Ir(111), with a quarter layer of O in fcc hollows (2×2), surface Ir atom (bonded to 9 Ir, and to Cl of the adsorbate; 1.2 Å below the adsorbate-free surface's top heavy atom) beside reacted SiMe3Cl (split into C3H9Si (on O) and Cl (on Ir)), coverage 0.98 per nm² by PBEsol ΔSCF on r2SCAN+rVV10 geometries (remark: its lab check passed, but had no case like this; other products may be lower) -> Ir 4f7/2 binding energy (referenced to the Fermi level, calibrated to one measured line) 60.58 eV, iridium 4f7/2 core-electron binding energy shift (ΔCEBE) from the same level in the substrate -0.22 eV
SiH2Cl(ads) on Mo(321) by optB88-vdW//rev-vdW-DF2 (remark: the same calculation in rev-vdW-DF2 missed its lab check; some starts fell apart, so it may be short-lived) -> E_f [SiH4(g)/HCl(g)/H2(g) reference] -3.31 eV
the gas-phase dissociation W(CF3)F5⁺ (rearranged) → WF5⁺ + CF3 by ωB97M-V//ωB97X-D3(BJ) (remark: not checked against measurements) -> energy change on dissociation at 0 K 1.74 eV
amorphous phase of In-Ga-Zn-O with 1:1:2 cation stoichiometry, O atom (bonded to 1 In and 2 Zn at 1.91 to 2.09 Å), quenched, defect-free, sample ID 3 by HSE06 on r2SCAN geometries (remark: such values missed their lab check; a learned potential made the glass) -> electric quadrupole coupling constant C_Q of the O-17 nucleus 4.75 MHz
gaseous MoCp(allyl)(CO)2, name: (allyl)dicarbonyl(cyclopentadienyl)molybdenum by ωB97M-V without VV10//ωB97X-D3(BJ) (remark: not checked against measurements) -> static isotropic electronic polarizability α_iso 22.7 Å^3
amorphous gallium zinc oxide with an atomic Ga:Zn ratio of 1:2, Zn atom (neighbours O at 1.94, 1.95, 1.96 and 1.97 Å; nearest metal Ga at 2.95 Å; 5.21 Å from the defect) at an O vacancy holding one H (charge 0; as H on metal; the missing O was bonded to 1 Ga and 3 Zn; nearest metals Ga at 2.0 Å, Zn at 2.0 Å, Zn at 2.3 Å, Zn at 2.6 Å and Ga at 3.5 Å) by HSE06 on r2SCAN geometries (remark: a learned potential made the glass; this form is never the stable one in HSE06) -> spin-up minus spin-down s-electron count in the atomic PAW sphere 0.004 electrons, on-site p spin magnetisation within the PAW radius 0.004 electrons, d-projected spin population within the atomic PAW sphere 0.002 electrons
a-SiO2 slab with 4.1 surface OH per nm², inhibitor layer of hexamethyldisilazane (bound by SiMe3(NHSiMe3) + H* → SiC3H9* + SiC3H11N), cell footprint 1.45 nm² by HSE06-D3(BJ)//r2SCAN+rVV10 (remark: r2SCAN+rVV10 missed its lab check on layers' densities and losses; one patch of a glass that a learned potential made; the slab has a lower form) -> reaction energy per added molecule from 0 to 0.7 per nm² -0.91 eV, reaction energy per added molecule from 0.7 to 1.4 per nm² -0.89 eV, reaction energy per added molecule from 1.4 to 2.1 per nm² -0.67 eV, reaction energy per added molecule from 2.1 to 2.8 per nm² -0.51 eV, reaction energy per added molecule from 2.8 to 3.4 per nm² -0.18 eV
Ar + Mn system (two neutral atoms in free space), lowest-energy state found, with respect to the isolated atoms by scalar-relativistic Hartree-Fock (remark: not checked against measurements) -> interaction energy at a separation of 1.1 Å 56.47 eV, interaction energy at a separation of 1.2 Å 40.27 eV, interaction energy at a separation of 1.3 Å 28.60 eV, interaction energy at a separation of 1.4 Å 20.45 eV, interaction energy at a separation of 1.5 Å 14.70 eV, interaction energy at a separation of 1.6 Å 10.60 eV
grain-boundary S in fcc Rh, S11 (113)[1-10] symmetric tilt boundary, A = 0.84 nm² per solute by PBEsol (remark: only its sign in r2SCAN was checked against measurements) -> Δ(2γ_int) per solute atom in the Rice-Wang model, solute at its most stable site on either fracture surface (negative = embrittling) -3.07 eV
clean TiN (100) facet, reaction [C4H7O]* + RuCp2 → C5H5* + [C4H7O]Ru(C5H5)* (RuCp2 = bis(cyclopentadienyl)ruthenium) at a full inhibitor layer of butanal (bound by butanal → C4H7O* + ½ H2; 5.6 per nm²), less one molecule per cell,, cell footprint 1.78 nm² by r2SCAN+rVV10 (remark: not checked against measurements) -> reaction energy from the separated reactants to the adsorbed products 1.52 eV
polar orthorhombic hafnia (space group Pca21, #29), pair made of a missing oxygen atom and a missing hafnium atom, charge -3, spin 1/2, on the O site with 3 Hf at a mean 2.10 Å, about C1 symmetry, nucleus: O with 3 Hf at 2.05 to 2.16 Å, 2.11 Å from the atom with the most spin by HSE06 (remark: the electron may be partly the host's own) -> ¹⁷O A-tensor eigenvalue of smallest magnitude -7.46 MHz, principal component of A(¹⁷O) with the second-largest magnitude -7.86 MHz, principal component of A(¹⁷O) with the largest absolute value -12.0 MHz, A_iso^core(¹⁷O) 0.49 MHz
rhodium aluminide (space group Pm-3m, #221), nitrogen interstitial defect, ground-state configuration, N adjacent to 2 Rh and 4 Al, for NH3 reacting to give dissolved N and free H2 by r2SCAN (remark: not checked against measurements) -> dissolution energy neglecting zero-point vibrations 3.95 eV, E_sol (with ZPE) 3.53 eV
amorphous Si3N4 with 4.3 NH2 and 4.3 NH per nm², reaction N-H* + MoO2Cl2 → N-MoO2Cl* + HCl at a full inhibitor layer of butylamine (bound by BuNH2 → C4H11N*; 1.7 per nm²), less one molecule per cell,, 1.16 nm² cell by optB88-vdW//r2SCAN+rVV10 (remark: not checked against measurements; its edge-sharing tetrahedra may be unusually reactive; one patch of a glass that a learned potential made; the slab has a lower form) -> reaction energy including product desorption, relative to the separated reactants -0.65 eV
a regular Si-Si bond with added O near the interface of SiO2 on Si(001) (model 3), 1.6 Å into the Si from interface 1 by HSE06 (remark: one site in one model; one charge is only metastable; the defect moves or rebonds away from this site; this method missed its lab check) -> trap energy E_T − E_V for the +2/0 transition, referenced to the Si valence band -0.42 eV
BPSG oxide with atomic ratios B/Si = 3/14 and P/Si = 2/14 (simulation cell Si28B6P4O75), reaction P-O + H2O → P-OH + H-O of one molecule with one P-O bond, one representative bond, r = 1.56 Å, attacked atom P (neighbors O ×4), leaving atom O (neighbors P ×1, Si ×1, bond angle 147°) by PBE0-D3(BJ) on r2SCAN+rVV10 geometries (remark: barely checked against measurements; the glass is a bond-switching model; other bonds change too; probably about 0.2 eV too low, to judge by coupled cluster on molecules; the highest of 2 saddles; the H passes by way of another atom; includes the molecule's move from another atom, where it may react more easily; a higher saddle may lie on the way) -> barrier height from the molecule's lowest-energy configuration adjacent to the bond 1.89 eV
Pd adatom on the Fe2P-type Pd2Si(11-21) surface with mixed Pd/Si termination, top atoms rearranged into the most stable geometry found in the bulk-terminated surface cell by r2SCAN + transition-state theory with r2SCAN vibrations (remark: this method missed its lab check on pure metals' adatoms; the vibrations may not be converged with the k-points; the crystal distorts easily, so it may depend on the cell; may be far off, as the crystal is nearly unstable; the path runs obliquely to this direction) -> log10 D_defect (cm²/s) at 300 °C, ⊥ [11-2] -7.7, log10 of the mass-transfer surface diffusivity δ_s·D_s in cm^3/s across [11-2] at 100 °C, stoichiometric composition -29.9, log10 of the mass-transfer surface diffusivity δ_s·D_s in cm^3/s across [11-2] at 300 °C, stoichiometric composition -22.5, log10 of the mass-transfer surface diffusivity δ_s·D_s in cm^3/s across [11-2] at 400 °C, stoichiometric composition -20.4
gaseous IrCp(CO)(NCMe), NCMe: acetonitrile by PBE0-D3(BJ) -> shortest Ir–C bond distance between the central atom and a ligand 1.819 Å, maximum centre–ligand Ir–C bond distance 2.301 Å, Ir-L bond length (L bound through N) 1.947 Å, IAO charge on the central Ir 0.60 e, atoms-in-molecules (AIM) charge of the central Ir atom 0.58 e
CH3C(C)CHC(C)CH2 + O → CH3C(C)CHC(C)CH + OH reaction with all species adsorbed on Ru(0001) by harmonic transition-state theory on r2SCAN+rVV10//rev-vdW-DF2 (remark: the same calculation in rev-vdW-DF2 missed its lab check on barriers) -> log10 of the forward rate constant in s⁻¹ at 200 °C, per site at unit coverages -5.6, log10 of the forward rate constant in s⁻¹ at 300 °C, per site at unit coverages -2.3, log10 of the forward rate constant in s⁻¹ at 400 °C, per site at unit coverages 0.0, log10(k_rev/s⁻¹) at 300 °C, per site at unit coverages 5.7
cubic diamond (carbon), substitutional chlorine, charge 0, spin 3/2, about C2v symmetry, nucleus: Cl with 4 C at 1.72 to 2.05 Å, part of the defect, 2.05 Å from the atom with the most spin by HSE06 (remark: the ground state is unsure) -> ³⁵Cl quadrupole coupling constant -56.8 MHz, nuclear quadrupole coupling asymmetry η 0.29, integrated spin magnetization in the atom's Voronoi volume 0.572 electrons, site-projected net spin of s character (PAW sphere) 0.115 electrons, spin-up minus spin-down p occupation in the atom's PAW sphere 0.250 electrons, d-orbital spin population in the atom's PAW sphere 0.176 electrons
gas-phase ion-pair formation e⁻ + TiCl4(NCMe) → TiCl3(NCMe)⁺ + Cl⁻ + e⁻, NCMe: acetonitrile by B2GP-PLYP-D3(BJ)//ωB97X-D3(BJ) (remark: not checked against measurements) -> minimum energy thermochemically required for the reaction at 0 K 6.65 eV
gas-phase ion-pair dissociation e⁻ + SiI2 → SiI⁺ + I⁻ + e⁻ by ωB97M-V//ωB97X-D3(BJ) (remark: not checked against measurements) -> minimum energy thermochemically required for the reaction at 0 K 6.98 eV
cleavage of the Ga-O bond in Ga(OH)2(H2O)-OSi(OH)3 (a model cluster for Ga silicate) by aqueous HCl, via initial addition of the incoming ligand to the metal, 1 M etchant as a preformed complex, 3 added explicit waters by PBE0-D3(BJ)/SMD//B3LYP-D4 (remark: this method missed its lab check; in ωB97M-V/SMD it lies below a neighboring minimum, so is no barrier from that side; includes the metal's uptake of water; the metal may hold too few waters; forms with a further bridge, which can be much lower, were left out) -> ΔG of TS2 vs. separated reactants (H transfer, 25 °C) -35.2 kJ mol⁻¹
bare NiSi(010), in the setting Pnma, whose b is the shortest axis, reaction MoCl5 → MoCl4* + Cl* at a full inhibitor layer of aniline (bound by aniline → C6H6N* + H*; 2.7 per nm²), 1.13 nm² cell by r2SCAN+rVV10 (remark: an unconfirmed saddle; the slab has a lower form) -> Bader partial charge on the reacting Mo atom in the transition-state structure 1.56 e, Bader partial charge on the reacting Cl atom in the transition-state structure -0.61 e
gaseous 1,1-dimethylhydrazine (Me2NNH2), N atom (bonded to 2 H and N), free molecule by HSE06 ΔSCF on r2SCAN+rVV10 geometries -> vacuum-referenced N 1s core-level binding energy calibrated against one experimental peak 405.56 eV, XPS chemical shift of N 1s vs. N bonded to 3 H in NH3(g) 0.04 eV